We ran r²SCAN+rVV10 on Mg<sub>2</sub>NiH<sub>4</sub> (space group P2<sub>1</sub>3, #198) and found that its formation enthalpy is -0.28 eV atom⁻¹.
We ran r²SCAN+U on CoF<sub>3</sub> (space group I4/m, #87) and found that its formation enthalpy is -2.12 eV atom⁻¹. Experimentally, CoF3 (R-3c) has a formation enthalpy of -811.2 kJ/mol (298 K).
We ran r2SCAN meta-GGA on NaLi<sub>2</sub>BiO<sub>4</sub> (space group P2/c, #13) and found that its formation enthalpy is -1.53 eV atom⁻¹.
When ZnMn<sub>3</sub>O<sub>4</sub> (space group P2<sub>1</sub>, #4) is calculated with r2SCAN meta-GGA, the formation enthalpy is -1.82 eV atom⁻¹.
When LuFeI (space group P-3m1, #164) is calculated with r²SCAN+rVV10, the formation enthalpy is -0.65 eV atom⁻¹.
When URePN (space group P4/nmm) is calculated with r2SCAN meta-GGA, the formation enthalpy is -1.04 eV atom⁻¹.
We ran r2SCAN meta-GGA on RbAu (space group Cmcm, #63) and found that its formation enthalpy is -0.33 eV atom⁻¹.
We ran r²SCANh on BaAl<sub>4</sub>Se<sub>7</sub> (space group Pc, #7) and found that its formation enthalpy is -1.34 eV atom⁻¹.
We ran r2SCAN meta-GGA on CaSnSe<sub>2</sub> (space group R-3m, #166) and found that its formation enthalpy is -1.32 eV atom⁻¹.
We ran r²SCAN+rVV10 on CsKPt<sub>3</sub>Se<sub>4</sub> (space group Fmm2, #42) and found that its formation enthalpy is -0.77 eV atom⁻¹.
When LaNi<sub>3</sub>In<sub>2</sub> (space group P6/mmm, #191) is calculated with r2SCAN meta-GGA, the formation enthalpy is -0.31 eV atom⁻¹.
When ScRh<sub>3</sub>B (space group I4mm, #107) (non-spin-polarized) is calculated with r2SCAN meta-GGA, the formation enthalpy is -0.70 eV atom⁻¹.
We ran r2SCAN meta-GGA on K<sub>2</sub>MoS<sub>3</sub> (space group P321, #150) and found that its formation enthalpy is -1.09 eV atom⁻¹.
We ran r2SCAN meta-GGA on NaTi<sub>2</sub>O<sub>4</sub> (space group Fd-3m, #227) and found that its formation enthalpy is -2.99 eV atom⁻¹.
We ran r²SCAN+U on BeNiMnO4 (space group Pnma) and found that its formation enthalpy is -2.01 eV atom⁻¹.
We ran r2SCAN meta-GGA on Pd<sub>3</sub>O<sub>4</sub> (space group Pm-3n, #223) and found that its formation enthalpy is -0.45 eV atom⁻¹.
When Ti<sub>4</sub>Cu<sub>2</sub>P<sub>3</sub> (space group Amm2, #38) is calculated with r2SCAN meta-GGA, the formation enthalpy is -0.92 eV atom⁻¹.
When Li<sub>4</sub>Fe<sub>5</sub>MoO<sub>10</sub> (space group P1, #1) is calculated with r2SCAN meta-GGA, the formation enthalpy is -1.79 eV atom⁻¹.
When Na<sub>2</sub>H<sub>2</sub>S<sub>3</sub>O<sub>10</sub>F<sub>2</sub> (space group P2<sub>1</sub>2<sub>1</sub>2, #18) is calculated with r²SCAN+rVV10, the formation enthalpy is -1.66 eV atom⁻¹.
We ran r2SCAN meta-GGA on HfNiGa (space group P6<sub>3</sub>/mmc, #194) (non-spin-polarized) and found that its formation enthalpy is -0.57 eV atom⁻¹.
We ran r²SCAN+rVV10 on Mo3SbS3 (space group R-3) and found that its formation enthalpy is -0.50 eV atom⁻¹.
When TlAlSi2Te6 (space group P1) is calculated with r²SCAN+rVV10, the formation enthalpy is -0.26 eV atom⁻¹.
When Mn3ZnP2 (space group P-4m2) is calculated with r2SCAN meta-GGA, the formation enthalpy is -0.35 eV atom⁻¹.
We ran HSE06 hybrid DFT on LiLuSiO4 (space group Pnma) and found that its formation enthalpy is -3.11 eV atom⁻¹.
When LaTiOsO6 (space group P2/m) is calculated with r2SCAN meta-GGA, the formation enthalpy is -2.63 eV atom⁻¹.
We ran DFT (PBE) on Sr2GeS4 (space group P21) and found that its formation enthalpy is -1.42 eV atom⁻¹.
When NaMnAs (space group P4/nmm) is calculated with DFT (PBE), the formation enthalpy is -0.41 eV atom⁻¹.
When Ba2PbCeO6 (space group I4/m) is calculated with r2SCAN meta-GGA, the formation enthalpy is -2.69 eV atom⁻¹.
We ran r²SCAN+rVV10 on Pb2SnC12F6 (space group P1) and found that its formation enthalpy is -1.06 eV atom⁻¹.
We ran r2SCAN meta-GGA on La<sub>3</sub>MnP<sub>3</sub>Se (space group R3m, #160) and found that its formation enthalpy is -1.60 eV atom⁻¹.
We ran r²SCAN+rVV10 on KNaPtTe<sub>2</sub> (space group Pmmn, #59) and found that its formation enthalpy is -0.84 eV atom⁻¹.
We ran r2SCAN meta-GGA on Nb2In15S3 (space group P-6m2) and found that its formation enthalpy is -0.33 eV atom⁻¹.